DFT results

| Compound | Space group | System | Theory | Remark | Result | experiment |
|---|---|---|---|---|---|---|
| MgCaF₄ | Pmn2₁, orthorhombic | - | PBE | - | formation energy -3.6 eV/atom | - |
| NbTa₂Si₆ | C222, orthorhombic | uniaxial ε_[010] = +2.4%, ε⊥ = 0 | PBE | - | density of states within about 0.2 eV of the Fermi level 0.340 states/eV per atom; energy relative to the unstrained cell 8.771 meV/atom; uniaxial stress, positive in tension 7.691 GPa | - |
| TiMg₂SiO₆ | R3, rhombohedral | - | rigid-ion Morse (force field) | - | elastic constant C44 56.37 GPa; Poisson's ratio (Hill average) 0.306; longitudinal speed of sound in a polycrystal 8.741 km/s; transverse speed of sound in a polycrystal 4.624 km/s; elastic Debye temperature 716.5 K | - |
| BaCdSb2 | I4/mmm | -4.5% biaxial strain in the (001) plane | PBEsol | - | strain normal to the (001) plane 4.439 % | - |
| Al₃PAs₂ | P3m1, trigonal | - | PET-OMAD-S (machine-learned potential) | - | bulk modulus 72 GPa | - |
| β-MoGe₂ | I4/mmm, tetragonal | - | PBEsol | - | lattice constant a 3.297 Å; lattice constant c 8.190 Å; density 9.000 g/cm³; mean distance to the nearest neighbour 2.666 Å; shortest distance from Ge to its first shell of neighbours 2.657 Å; longest distance from Ge to its first shell of neighbours 2.767 Å | a = 3.31 Å (MoSi2 type, high-temperature phase), density 8.91 g/cm³ (β, MoSi2 type, calculated from X-ray cell) |
| Cu₂NiCo | Pmm2, orthorhombic | +1% uniaxial strain parallel to [001] | EAM (force field) | - | volume 12 Å³/atom | - |
| HfZrO4 | P-4m2 | +1% biaxial strain in the (001) plane | SevenNet-0 (machine-learned potential) | - | energy relative to the unstrained cell 3.756 meV/atom; mean in-plane stress, positive in tension 5.202 GPa | - |
| zinc-blende NbN | F-43m | - | LDA | - | lattice constant a 4.697 Å; density 6.855 g/cm³; mean distance to the nearest neighbour 2.034 Å | NbN (δ, cubic, Fm-3m): density 8.3 g/cm³ |
| WTaCSi | R3m, rhombohedral | +1% (0001) biaxial strain | PBE | - | lattice constant a 3.138 Å; lattice constant c 19.41 Å; density 12.19 g/cm³; mean distance to the nearest neighbour 2.283 Å; shortest distance from C to its first shell of neighbours 2.121 Å; longest distance from C to its first shell of neighbours 2.182 Å | - |
| Ti2Pt3Se10 | P-3m1 | -2.4% biaxial strain in the (0001) plane | GFN1-xTB (tight binding) | - | volume 18 Å³/atom | - |
| Sn₈HgAu | C222, orthorhombic | - | PET-MAD-S 1.6 (machine-learned potential) | - | shear modulus (Hill average) 9.94 GPa; Young's modulus (Hill average) 28.02 GPa | - |
| SnPtMgLi | F-43m, cubic | - | LDA | - | density of states within about 0.2 eV of the Fermi level 0.264 states/eV per atom; mean Fermi velocity 9.852 10⁵ m/s; shear modulus (Hill average) 48.13 GPa; Young's modulus (Hill average) 125.1 GPa; elastic constant C11 134.5 GPa; elastic constant C12 88.69 GPa | - |
| hexagonal close-packed Lu | - | - | r2SCAN | without LO-TO splitting | highest zone-center phonon 127 cm-1 | - |
| Cu3Au-type Ag₃Au | - | - | PBEsol | - | volume 17 Å³/atom | - |
| orthorhombic FeSe | Cmme, orthorhombic | - | LDA | - | density of states within about 0.4 eV of the Fermi level 0.729 states/eV per atom; largest spin moment on one atom 1.613 μB | - |